Computed values

Cs2Zn2Cl3Br3 (P-6m2), +2.4% (10-10) biaxial strain, out-of-plane dimension fixed; PBE0@PBE; calculated min. direct gap: 5.388 eV
HfTi3Se5O3 (Pmm2), at 6 GPa; PBEsol; a-axis lattice constant: 3.221 Å; b-axis lattice constant: 8.652 Å; unit-cell edge length c: 7.557 Å; mass density: 6.031 g/cm3; average nearest-neighbor distance ⟨dNN⟩: 2.120 Å; min. Hf–1NN distance: 1.993 Å
InGaTe2 (P-6m2); HSE06 (remark: doubtful: the step to a band edge, which was taken from another method's bands, may not hold here); calculated min. direct gap: 0.931 eV
CdZnTe2 (R3m), -4.5% (0001) biaxial strain, out-of-plane dimension fixed; PBEsol; calculated min. direct gap: 0.888 eV
TaNb4N5 (Amm2), +2.25% biaxial strain in the (001) plane; r2SCAN; average DOS within approximately ±0.2 eV of the Fermi level: 0.053 states/eV per atom; mean in-plane normal stress in the tension-positive convention: 15.87 GPa
SnGeSSe (Pm), -1.5% biaxial strain in the (001) plane; rVV10; conduction-band effective mass: 0.27 mₑ
SiSn (P-3m1); PET-MAD-S 1.6 (machine-learned potential); ΔEf: 0.25 eV per atom
rock salt ScSb (Fm-3m), +2% strain along the [001] axis, no transverse cell relaxation; LDA; lowest zone-center optical phonon frequency (negative if imaginary): 202.7 cm-1
Al3PAs2 (P3m1); LDA; average volume per atom: 21.7 Å³ per atom
K2TeBrF6 (Fm-3m); r2SCAN; calculated Eg: 0.00 eV
HfZrSn2O8 (C2/m); MACE-MPA-0 (machine-learned potential); VRH shear modulus G: 89.09 GPa; VRH Young's modulus: 230.3 GPa
AlTaO4 (C2/m), -0.75% equibiaxial strain in (001); PBE (remark: doubtful); conduction-band effective mass: 1.25 mₑ